Simulation summary

Formula	Space group	Case	Functional	Largest principal value of the lattice thermal conductivity tensor at 300 K (HSE06, phonon BTE) [W/m-K]	Isotopically pure mean κ_L at 300 K (HSE06, BTE) [W/m-K]	Fractional four-phonon scattering rate Γ_4/Γ_tot of heat-carrying phonons at 300 K from the HSE06 Boltzmann transport equation (BTE) [%]	Mean free path above which phonons carry half of the heat at 300 K (Boltzmann transport, HSE06) [nm]	300 K lattice thermal conductivity (LTC) along a from the Peierls–Boltzmann equation using HSE06 [W/m-K]	Lattice thermal conductivity along the b axis at 300 K from the Boltzmann transport equation with HSE06 [W/m-K]
PtGeS	#29	temperature: 300	DFT-HSE06	31.20	29.23	3.0	173.4	28.56	24.18
SrPbO₂	#11	temperature: 300	HSE06+D3	8.18	4.54	5.0	22.6	3.99	8.18